DFT results

When the (010) surface of fergusonite LuNbO4 (C2/c) (10.8 Å film) is calculated with HISS+SOC, the electron affinity (EA) is 3.08 eV.

When Sn2SrRb2Se4 (010) (#12) (slab thickness = 4.2 Å) is calculated with PBEsol, the electron affinity (EA) is 3.28 eV.

We ran PBEsol on AuSrAs (110) (#109) (slab thickness = 7.7 Å) and found that its electron affinity (EA) is 3.56 eV.

When a sheet of SnTeS4 (Pmn21) (1 layer) is calculated with TASK, the electron affinity (EA) is 4.77 eV.

We ran LDA+U on ilmenite-type nickel titanium trioxide (11-20) (slab thickness = 7.5 Å) (remark: not the ground state) and found that its electron affinity (EA) is 4.65 eV.

We ran r2SCAN+D3(BJ) on a two-dimensional crystal of ordered Sn0.8Ge0.2Se2 (#12) (thickness 1 layer) and found that its electron affinity (EA) is 5.43 eV.

When TlRbS (110) (#12) (slab thickness = 8.4 Å) is calculated with HISS, the electron affinity (EA) is 2.07 eV.

When CrCdTlCl6 (11-20) (#149) (slab thickness = 6.5 Å) is calculated with HSE06, the electron affinity (EA) is 4.99 eV.

When a sheet of Sb2STe2 (P2/m) (3 layers) is calculated with SG4, the electron affinity (EA) is 4.65 eV.

When ordered CdS0.5Se0.5 (110) (#122) (slab thickness = 4.2 Å) is calculated with HSE06, the electron affinity (EA) is 3.52 eV.

When the (11-20) surface of La2LuScO6 (P-6m2) (3.8 Å film) is calculated with HSE06, the electron affinity (EA) is 1.59 eV.

When a sheet of HfTeSe4 (P2/m) (2 layers) is calculated with LDA, the electron affinity (EA) is 4.90 eV.

We ran LDA on the (0001) surface of hexagonal YH3O3 (P63/m) (8.7 Å film) and found that its electron affinity (EA) is 1.74 eV.

When Zn2SrK2S4 (010) (#12) (slab thickness = 4.0 Å) is calculated with HSE06, the electron affinity (EA) is 1.75 eV.

When InBi3S6 (010) (#11) (slab thickness = 8.0 Å) is calculated with PBEsol, the electron affinity (EA) is 4.26 eV.

We ran PBEsol on Ga5N2As2Sb (11-20) (#160) (slab thickness = 5.6 Å) and found that its electron affinity (EA) is 4.46 eV.